Computed values

* hexagonal Ca4Mg3H14 [P-62m], (10-12) surface: r2SCAN E_surf 0.68 J/m2
* tetragonal LuIrPtSi2 [P4/nmm], (112) surface: r2SCAN E_surf 1.59 J/m2